Simulation summary

Task: estimate the DFT-HSE06 result for Au_Al in sapphire (Al2O3) (in its lowest form at each charge) (remark: not checked against measurements).
Answer: transition level above valence band (0/-1) 3.70 eV, pressure coefficient of the transition level's height above the valence band (0/-1) 17 meV/GPa and pressure coefficient of the transition level's depth below the conduction band (0/-1) 35 meV/GPa

Q: What does HISS give for a substitutional fluorine impurity (F_O) in an amorphous oxide of In and Ga in the atomic ratio 2:1 (at an O site originally bonded to Ga at 1.85 Å, In at 2.17 Å, In at 2.18 Å, Ga at 2.23 Å) (remark: a learned potential made the glass; not checked against measurements; one site in one model)?
A: The reaction energy of filling the O vacancy (negative if favourable) (from ½F2, charge 0 when empty and +1 when filled, Fermi level at the conduction band minimum) is -4.52 eV and the reaction energy of filling the O vacancy (negative if favourable) (from ½F2, charge +2 when empty and +1 when filled, Fermi level at the conduction band minimum) is -4.61 eV.

Task: estimate the ωB97M-V/SMD//B3LYP-D4 with 12 explicit outer waters result for [WOF6]²⁻(aq) + HF(aq) ⇌ [WF7(OH)]²⁻(aq) (remark: not checked against measurements, and ωB97M-V/SMD's mean absolute error on binding constants is 1.8 log units).
Answer: log10 of the equilibrium constant at 25 °C -14.5 and standard Gibbs energy of reaction at 25 °C 82.6 kJ/mol

Q: What does ωB97M-V/SMD//B3LYP-D4 with no outer waters give for [WO2F2(OH)2]²⁻ dissolved in water (distorted octahedral, singlet)?
A: The Wiberg bond order from W to F is 0.38, the Wiberg bond order from W to oxo is 1.55 and the Wiberg bond order from W to hydroxide is 0.67.

Q: What does r2SCAN+rVV10 give for pentakis(dimethylamido)tantalum adsorbed on a full inhibitor layer of bis(dimethylamino)dimethylsilane (bound by SiMe2(NMe2)2 → SiC6H17N2* + ½ H2; 1.9 per nm²), less one molecule per cell, on clean ruthenium (0001) surface (1.57 nm² cell) (remark: not checked against measurements)?
A: The molecular adsorption energy (negative if bound) is -1.26 eV.

Q: What does RPBE on r2SCAN+rVV10 geometries give for single Mo atom on unsupported 1H-phase WS2 monolayer with one substitutional O at an upper-face S site (remark: the same calculation in r2SCAN+rVV10 missed its lab check; a lower state that displaces an atom of the sheet isn't counted)?
A: The binding energy (at its deepest site, against the free atom, positive if bound) is 1.15 eV and the energy relative to an adatom on the pristine sheet (at its deepest site) is -0.83 eV.

Q: What does r2SCAN on r2SCAN+rVV10 geometries give for a free-standing (111) slab of monoclinic (P21/c) Hf0.5Zr0.5O2 with 5 cation layers (Hf and Zr in alternate planes, with 3 HCl taken up on each face per 49 Å² cell) (remark: not checked against measurements)?
A: The surface energy (mean of both faces, relative to the crystal and free HCl at 0 K) is 0.05 J/m², the energy relative to the bulk monoclinic (P21/c) phase and free HCl at 0 K is 16.5 meV per cation and the energy change from the bare film (per HCl taken up, negative if favorable) is -1.382 eV.

Q: What does ωB97X-D3(BJ) give for gaseous SiH3(OMe) (name: methoxysilane)?
A: The Hirshfeld charge on the Si atom is 0.38 e, the least positive Hirshfeld charge on one lone H on the central Si is -0.08 e, the most positive Hirshfeld charge on one lone H on the central Si is -0.07 e and the Hirshfeld charge on the methoxo ligand is -0.15 e.

Q: What does transition-state theory on optB88-vdW//r2SCAN+rVV10 give for bis(acetylacetonato)dioxomolybdenum adsorbed on amorphous WO3 with 4.1 OH/nm² (model of the native oxide on W) (1.46 nm² cell, gas at 10 Pa) (remark: not checked against measurements; one patch of a glass that a learned potential made)?
A: The log10 of the equilibrium fractional coverage by the intact molecule, ignoring reactions (250 °C) is -0.4.

Q: What does rev-vdW-DF2 give for thiophene adsorbed on bare Rh(111) (coverage 1.01 per nm², reacted: its S on 2 Rh, 1 of its C on 2 Rh, 3 of its C on 1 Rh, rearranged, and in the adsorbate 1 S-C bond opened) (remark: the same calculation in r2SCAN+rVV10 missed its lab check; other products may be lower)?
A: The reactive adsorption energy from the gas (negative if exothermic) is -3.27 eV.

Task: estimate the DFT-HSE06 result for Sr_La in A-La2O3 (remark: not checked against measurements).
Answer: highest stable charge 1 e and lowest stable charge -1 e

Task: estimate the DFT-PBEsol result for atomic O_ads on the (111) face of Cu (space group Fm-3m, cubic) (unreconstructed, with the A step (close-packed, with a square microfacet), on the vicinal (557) surface with terraces 12.4 Å wide, one O per 7.6 Å of step, with O at the step, in an hcp hollow, bonded to 2 Cu of the step's edge and 1 Cu of the terrace).
Answer: height above the unrelaxed step edge 1.07 Å, offset from the unrelaxed step edge towards the lower terrace -0.63 Å and shortest O-Cu distance 1.85 Å

Q: What does a collision-limit estimate on ωB97M(2)//PBE0-D3(BJ) give for the gas-phase reaction GaMe(OH)2 → GaMe(OH) + OH (remark: not checked against measurements)?
A: The log10 of an upper bound on the high-pressure rate constant in s⁻¹ (200 °C) is -30.5, the log10 of an upper bound on the high-pressure rate constant in s⁻¹ (300 °C) is -22.0 and the log10 of an upper bound on the high-pressure rate constant in s⁻¹ (400 °C) is -16.1.

Q: What does r2SCAN+rVV10//rev-vdW-DF2 give for the surface reaction NH2* → NH* + H* on the Si-terminated MnP-type RhSi(011) surface (axes b < a < c) (remark: the same calculation in rev-vdW-DF2 missed its lab check)?
A: The activation barrier from the adsorbed reactant is 1.96 eV.

Q: What does scalar-relativistic MP2 give for a neutral Br atom interacting with a neutral Re atom in vacuum (lowest electronic state found, head-on collision, by centre-of-mass energy) (remark: not checked against measurements)?
A: The distance of closest approach (at 300 eV) is 0.924 Å, the distance of closest approach (at 1000 eV) is 0.682 Å and the distance of closest approach (at 3000 eV) is 0.505 Å.

Task: estimate the PBEsol on HSE06 geometries result for the (V_C + V_Si) complex in 4H-CSi (4H polytype, charge 0, spin 1, on the hexagonal site of Si and the quasi-cubic site of C, about Cs symmetry, nucleus: C with 4 Si at 1.88 to 1.91 Å, 2.97 Å from the atom with the most spin, mean of 2 alike) (remark: the ground state is unsure).
Answer: isotropic ¹³C hyperfine coupling a 5.99 MHz, axial ¹³C hyperfine coupling b (A∥ = a + 2b) 1.70 MHz and net spin on the atom (in its Voronoi cell) 0.032 electrons

Task: estimate the CCSD(T)//ωB97X-D3(BJ) result for the gas-phase dissociative electron attachment e⁻ + Se(SiMe3)2 → Se(SiMe3)⁻ + SiMe3 (remark: not checked against measurements).
Answer: thermochemical threshold energy at 0 K 1.08 eV

Task: estimate the DFT-PBEsol result for Al-substituted rutile TiO2 with interstitial hydrogen (8-f.u. supercell, 1 Al_Ti, 1 H_i) (lowest arrangement found, (001) film at 0% biaxial strain, space group P1, the ideal rutile cell's axes a ≤ b) (remark: not checked against measurements).
Answer: lattice constant a 4.526 Å, lattice constant b 4.648 Å, lattice constant c 2.935 Å, volume per formula unit 30.87 Å³ and largest deviation of a cell angle from 90° 0.8 degrees

Task: estimate the ωB97M-V//r2SCAN+rVV10 result for the reaction O-H* + Ru(tmm)(CO)3 → O-Ru(CO)3(tmm·H)* (Ru(tmm)(CO)3 = tricarbonyl(trimethylenemethane)ruthenium) at a full inhibitor layer of (dimethylamino)trimethylsilane (bound by SiMe3(NMe2) + H* → SiC3H9* + C2H7N; 3.0 per nm²) on hydroxylated m-ZrO2(-111), bridging OH coverage 4.5 nm⁻² (1.33 nm² cell) (remark: not checked against measurements; from a constrained structure, not a true saddle).
Answer: transition-state energy (relative to the separated reactants) 3.81 eV, activation barrier (from the adsorbed state) 4.31 eV and shift of the transition-state energy by the inhibitor (inhibited less uninhibited surface, each at its best site) 3.36 eV

Q: What does r2SCAN+rVV10 give for a free-standing (010) slab of polar orthorhombic (Pca21) HfO2 with 6 cation layers (polar axis c, with 2 HCl taken up on each face per 26 Å² cell) (remark: the same calculation in HSE06 missed its lab check; sensitive to the arrangement of H; the k-mesh can miss a band edge)?
A: The ionisation energy (from the bulk band edge, mean of both faces) is 8.76 eV.

Q: What does dielectric-dependent range-separated hybrid r2SCAN give for Mo_Se point defect in suspended monolayer 2H-WSe2?
A: The most stable charge with Fermi level in mid gap is 0.00 e, the highest stable charge is 1 e and the lowest stable charge is -1 e.

Task: estimate the DFT-PBEsol result for BaIn2Rh (space group Cmcm, orthorhombic) (r2SCAN structure, axes a < c < b).
Answer: ballistic conductance per area (across the (001) plane) 0.386 ×10¹⁵ S/m², ballistic conductance per area (across the (100) plane) 0.448 ×10¹⁵ S/m², ballistic conductance per area (across the (010) plane) 0.285 ×10¹⁵ S/m², ballistic conductance per area (across the (110) plane) 0.434 ×10¹⁵ S/m², ballistic conductance per area (across the (101) plane) 0.428 ×10¹⁵ S/m² and ballistic conductance per area (across the (011) plane) 0.379 ×10¹⁵ S/m²

Q: What does DFT-PBEsol give for N atoms randomly occupying interstitial sites in AlRu (space group Pm-3m, cubic) (11.8 per 100 lattice sites)?
A: The density of states at the Fermi level is 0.42 states/(eV atom).

Task: estimate the B3LYP-D4/C-PCM result for the second intermediate in the aqueous cleavage of the Mo-O bond of MoO2(OH)-OMoO2OH (a cluster model of MoO3) by acetic acid (3 further explicit waters, etchant at 1 mol/L, a path on which the metal first binds the new group; at this point: with the bond whole and a new group other than water on the metal).
Answer: Mo-O distance (bond to the leaving group) 2.003 Å

Q: What does DFT-r2SCAN give for Hf5P7Pd9 (space group Amm2, orthorhombic) (r2SCAN structure, axes a < c < b)?
A: The product ρλ of resistivity and mean free path (constant mean free path, along a) is 44.5 ×10⁻¹⁶ Ω m², the product ρλ of resistivity and mean free path (constant mean free path, along b) is 98.9 ×10⁻¹⁶ Ω m², the product ρλ of resistivity and mean free path (constant mean free path, along c) is 44.3 ×10⁻¹⁶ Ω m² and the product ρλ of resistivity and mean free path (constant mean free path, from the conductivity's mean over directions) is 54.4 ×10⁻¹⁶ Ω m².

Task: estimate the ωB97M-V//ωB97X-D3(BJ) result for the gas-phase dissociation SiMe2(CF3)⁻ → SiMe(CF3)⁻ + CH3 (remark: not checked against measurements).
Answer: dissociation energy at 0 K 3.15 eV

Task: estimate the DFT-r2SCAN result for an H-occupied O vacancy in amorphous Ga-Zn oxide with Ga:Zn = 1:2 (charge -1, with H bonded to Zn at 1.56 Å, and 2.56 Å from the nearest O) (remark: a learned potential made the glass; this method's wavenumbers just missed their lab check).
Answer: highest harmonic wavenumber of H 1718 cm-1 and Bader charge of H -0.42 e

Q: What does r2SCAN on PBEsol geometries give for randomly placed Sc vacancies in Al2Sc (space group Fd-3m) (5.9 per 100 lattice sites, or 18% of the Sc sites)?
A: The rough share of the projected density of states at the Fermi level (on Sc) is 81 % and the rough share of the projected density of states at the Fermi level (on Al) is 19 %.

Q: What does r2SCAN-D4//ωB97X-D3(BJ) give for the gas-phase ligand exchange SiCl4 + AlI3 → SiCl3I + AlClI2 (remark: not checked against measurements)?
A: The reaction enthalpy at 298 K is 9.6 kJ/mol.

Q: What does rev-vdW-DF2 give for Al_Ti in TiSi2(111) (C54 phase, Si-terminated, site depth 1.0 Å) (axes a < b < c) (remark: this method missed its lab check on pure metals; the clean surface is partly reconstructed)?
A: The substitution energy (Al taken from solid Al, Ti returned to solid Ti) is 1.83 eV and the segregation energy (from the like site 4.7 Å deep, negative if this site is favored) is -1.12 eV.

Q: What does r2SCAN+rVV10 with spin–orbit coupling give for Y_ad on free-standing ML InSe (remark: such values missed their lab check)?
A: The transition level above valence band (+2/+1) is -0.09 eV, the transition level below conduction band (+2/+1) is 2.14 eV and the transition level relative to the vacuum level (+2/+1) is -6.33 eV.

Q: What does transition-state theory on optB88-vdW//r2SCAN+rVV10 give for the reaction Mo(CO)6 → Mo(CO)5* + CO at a full inhibitor layer of (dimethylamino)trimethylsilane (bound by SiMe3(NMe2) + H* → SiC3H9* + C2H7N; 2.8 per nm²) on a-SiO2 (4.1 OH/nm²) (1.45 nm² cell, gas at 10 Pa) (remark: not checked against measurements; one patch of a glass that a learned potential made; the slab has a lower form; with estimated vibrations)?
A: The Arrhenius activation energy of the reaction from the adsorbed state (250 °C) is 2.08 eV, the log10 of the rate constant of the reaction from the adsorbed state in s⁻¹ (250 °C) is -8.0, the log10 of the reverse rate constant in s⁻¹ (250 °C) is 7.0 and the log10 of the reaction probability per collision (250 °C) is -18.5.